Calculated properties

Task: estimate the RPBE//r2SCAN+rVV10 result for the etch step CH3Cl(g) → CH3 (on 3 Mo) + Cl (on 3 Mo) (CH3Cl breaking its C-Cl bond) on bare Mo(110) (1.12 nm² cell) (remark: not checked against measurements).
Answer: reaction energy relative to the separated reactants -2.28 eV

Q: What does rev-vdW-DF2 give for HCOOH(a) → COOH(a) + H(a) on the Ru(10-15) facet (remark: not checked against measurements)?
A: The Δ<sub>r</sub>E for separately adsorbed species is -0.53 eV.

Task: estimate the RPBE//rev-vdW-DF2 result for the step with initial state cyclo[CCHCHCCHCH]* and final state CHCHCCHCHC* on W (110) (remark: not checked against measurements).
Answer: Δ<sub>r</sub>E for separately adsorbed species -1.43 eV

Q: What does optB88-vdW//rev-vdW-DF2 give for Ti(NH<sub>3</sub>)F(ads) → TiF(ads) + NH<sub>3</sub>(ads) on mixed-terminated (N/Ti) TiN(100) (remark: this method puts whole depositions too far uphill)?
A: The Δ<sub>r</sub>E for separately adsorbed species is 0.34 eV.

Task: estimate the rev-vdW-DF2 result for C2* → 2 C* on the Ir(111) surface (remark: not checked against measurements).
Answer: Δ<sub>r</sub>E for separately adsorbed species -0.94 eV

Q: What does rev-vdW-DF2//r2SCAN+rVV10 give for the reaction [C4H10N]H* + Hf(NMe2)4 → [C4H10N]Hf(NMe2)3* + HNMe2 (Hf(NMe2)4 = tetrakis(dimethylamido)hafnium) at a full inhibitor layer of butylamine (bound by BuNH2 → C4H11N*; 1.7 per nm²) on a-Si<sub>3</sub>N<sub>4</sub> surface bearing 4.3 NH<sub>2</sub> groups and 4.3 NH groups per nm² (cell footprint 1.16 nm²) (remark: not checked against measurements; its edge-sharing tetrahedra may be unusually reactive; one patch of a glass that a learned potential made; other bonds change too; the slab has a lower form)?
A: The energy change of reaction from isolated reactants to adsorbed products is -1.15 eV and the ΔE, separated reactants → separated products is -0.74 eV.

Task: estimate the ωB97M-V//r2SCAN+rVV10 result for the reaction H* + H* → H2(g) (recombinative desorption) at the two atoms of one dimer (Si-H and Si-H) on H-covered Si(001)-2×1, strained by −3.0% in its plane (cell cross-section 2.22 nm² parallel to the surface) (remark: not checked against measurements).
Answer: reaction energy to the separated products 2.34 eV, ΔE<sub>rxn</sub> (adsorbed products, before desorption) 2.24 eV and energy cost of desorbing the gaseous product from the surface 0.10 eV

Task: estimate the optB88-vdW//r2SCAN+rVV10 result for the reaction HfCl4 → HfCl3* + Cl* on Rh(111) (clean surface) (cell footprint 0.99 nm²) (remark: not checked against measurements; its electronic state is in doubt; r2SCAN+rVV10's magnetism here may be an artefact).
Answer: energy change of reaction from isolated reactants to adsorbed products -1.99 eV

Task: estimate the r2SCAN+rVV10 result for the reaction O-[C5H13O2Si]* + HfCl4 → O-HfCl3* + [C5H13O2Si]Cl at a full inhibitor layer of trimethoxy(propyl)silane (bound by Si(nPr)(OMe)3 + H* → SiC5H13O2* + CH4O; 2.8 per nm²), less one molecule per cell, on a-SiO<sub>2</sub> slab with 4.1 surface OH per nm² (cell footprint 1.45 nm²) (remark: not checked against measurements; one patch of a glass that a learned potential made; the separated products may be too high; the slab has a lower form).
Answer: ΔE, separated reactants → separated products -0.08 eV

Task: estimate the r2SCAN+rVV10//rev-vdW-DF2 result for Co(CH<sub>3</sub>CH(CH<sub>2</sub>)NC(CH<sub>3</sub>)NCH(CH<sub>3</sub>)CH<sub>3</sub>)* → Co* + CH<sub>3</sub>CH(CH<sub>2</sub>)NC(CH<sub>3</sub>)NCH(CH<sub>3</sub>)CH<sub>3</sub>* on CoAl(110) (mixed Al/Co termination) (remark: this method puts whole depositions too far uphill; the energy of spin polarization is rev-vdW-DF2's; the program warned about an electronic state; the slab's lower magnetic state isn't used).
Answer: Δ<sub>r</sub>E for separately adsorbed species -0.47 eV

Task: estimate the optB88-vdW//rev-vdW-DF2 result for Al(CH<sub>3</sub>CH(CH<sub>2</sub>)CH<sub>3</sub>)2* + TiCl<sub>4</sub>* → Al(CH<sub>3</sub>CH(CH<sub>2</sub>)CH<sub>3</sub>)2Cl* + TiCl<sub>3</sub>* on the Al-terminated γ-TiAl(110) surface (remark: this method puts whole depositions too far uphill).
Answer: Δ<sub>r</sub>E for separately adsorbed species 0.31 eV

Task: estimate the rev-vdW-DF2 result for the reaction AlBr2I* → AlBrI* + Br* on Al/Sc-terminated Al3Sc(111) (remark: this method puts whole depositions too far uphill).
Answer: Δ<sub>r</sub>E for separately adsorbed species -0.08 eV

Task: estimate the RPBE//rev-vdW-DF2 result for the reaction Ti(CH3)Cl* → TiCl* + CH3* on Al-terminated Al3Ti(110) (remark: this method puts whole depositions too far uphill).
Answer: Δ<sub>r</sub>E for separately adsorbed species 0.20 eV

Q: What does RPBE//rev-vdW-DF2 give for the splitting of the OH adsorbate into hydrogen and oxygen adatoms on the silicon-terminated (011) face of PtSi (unit-cell edges b < a < c) (remark: not checked against measurements; the surface itself rearranges)?
A: The Δ<sub>r</sub>E for separately adsorbed species is 0.47 eV.